Computed values

Crystal & Space group & Case & Theory & Half the trace of the surface stress tensor (tensile positive) [N/m] \\
\hline
WGe$_{2}$ & I4/mmm & (101) slab, Ge-terminated, with W beneath & r2SCAN meta-GGA & 2.7 \\
MoAl$_{5}$ & P6$_{3}$22 & (11$\bar{2}$0) slab, terminated by 3 Al, with Mo$_{2}$Al$_{4}$ beneath & r2SCAN meta-GGA & 1.2 \\
Sr$_{3}$SiO$_{5}$ & I4/mcm & (100) slab, Sr-terminated, with 2 O beneath & r2SCAN meta-GGA & 0.4 \\
CdIn$_{2}$SiAs$_{4}$ & I$\bar{4}$2m & (102) slab, As-terminated, with CdIn$_{2}$SiAs$_{2}$ beneath & r2SCAN+rVV10 & 0.5 \\